Computed values

## unmodified ruthenium (0001), ordered monolayer of the sulfonic acid C18H38O3S (R-SO3H → RSO3* + ½ H2, R = octadecyl), areal density 3.17 nm⁻², 1-molecule supercell
rev-vdW-DF2 results
tail gauche bond count: 0 per cell
average number of bonds anchoring the adsorbate to the surface: 3 per molecule
mean molecule–substrate oxygen–ruthenium bond distance: 2.22 Å

## SiY (Cmcm), stoichiometric composition
PBEsol + transition-state theory with r2SCAN vibrations results
remark: the same calculation in r2SCAN missed its lab check on diffusion in compounds; a lower path may exist
Ea of Si net-transport diffusivity (not tracer) at 300 °C, ∥ c: 3.12 eV
log10 of the mass-transport (non-tracer) diffusion coefficient of Si along the c axis in cm²/s at 100 °C: -43.1
log10 of the mass-transport (non-tracer) diffusion coefficient of Si along the c axis in cm²/s at 300 °C: -28.4
log10 of the mass-transport (non-tracer) diffusion coefficient of Si along the c axis in cm²/s at 400 °C: -24.3

## a-In–Ga–Zn–O with cation ratio In:Ga:Zn = 1:1:2, O atom (bonded to 1 In and 2 Ga; 3.20 Å from the defect) at an O vacancy (charge 0; the missing O was bonded to 1 In, 1 Ga and 2 Zn; nearest metals Zn at 1.8 Å, Ga at 2.1 Å, In at 2.5 Å, Zn at 2.6 Å and Zn at 2.9 Å)
LAK on r2SCAN geometries results
remark: such values missed their lab check; a learned potential made the glass
nuclear quadrupole coupling constant C_Q of ¹⁷O: 4.08 MHz

## Hacac adsorbed on Rh(111), Hacac: acetylacetone (enol)
RPBE//rev-vdW-DF2 results
remark: the same calculation in rev-vdW-DF2 missed its lab check
energy of adsorption (negative = exothermic): 0.33 eV
formation energy w.r.t. CH4(g) + H2O(g) + H2(g): 6.45 eV

## bare W(110) slab, reaction [S]* + Hf(NEtMe)4 → NEtMe* + [S]Hf(NEtMe)3* (Hf(NEtMe)4 = tetrakis(ethylmethylamido)hafnium) at a full inhibitor layer of butanethiol (bound by BuSH → C4H9* + S* + ½ H2; 2.7 per nm²), supercell area of 1.48 nm²
r2SCAN+rVV10 results
remark: not checked against measurements
reaction energy before product desorption, relative to the separated reactants: -0.44 eV
overall reaction energy, separated reactants to separated products: 4.28 eV

## amorphous SiO2 with 4.1 OH/nm², RuO4 adsorbed on a full inhibitor layer of butanoic acid (bound by nPrCOOH + OH* → C4H7O2* + H2O; 3.4 per nm²), less one molecule per cell,, supercell area of 1.45 nm²
transition-state theory on HSE06-D3(BJ)//r2SCAN+rVV10 results
remark: not checked against measurements; one patch of a glass that a learned potential made; the slab has a lower form; with estimated vibrations
Arrhenius Ea for molecular desorption at 250 °C: 0.40 eV
decadic logarithm of the molecular desorption rate constant in s⁻¹ at 150 °C: 10.6
decadic logarithm of the molecular desorption rate constant in s⁻¹ at 250 °C: 11.6
decadic logarithm of the molecular desorption rate constant in s⁻¹ at 350 °C: 12.2

## Zr-doped rutile TiO2 (1 Zr replacing Ti in 8 formula units), P1 phase, (110) film epitaxially constrained to the RuO2 lattice, ideal rutile frame with a ≤ b
DFT-PBEsol results
remark: the same calculation in PBEsol on the r2SCAN+rVV10 structure missed its lab check; functionals give different space groups; for one orientation of the dopants
optical dielectric constant ε_opt (E ∥ a): 7.09
ε∞ along b: 7.09
ε^∞_cc: 8.11

## aqueous [Co(C6H5O7)(H2O)3]⁻, octahedral, quartet, ligand bound by 1 alcohol OH and 2 carboxyl O, protonated at coordinated alcohol O; ligand, in any protonation state: citrate
B3LYP-D4/C-PCM with no outer waters results
O-H bond distance (most positive H): 0.971 Å
E_ZPE: 499.6 kJ/mol
coordination number of the Co center: 6